According to r2SCAN+rVV10, Hf(OiPr)4 adsorbed on bare Mo(110) (adsorbed without dissociation, 0.65/nm²) has a shortest bond from adsorbate Hf to surface Mo of 2.83 Å, a shortest bond from adsorbate O to surface Mo of 2.10 Å, a largest change in Hf-O bond length on adsorption of 0.231 Å, a largest change in C-O bond length on adsorption of 0.035 Å and a largest change in C-H bond length on adsorption of 0.023 Å.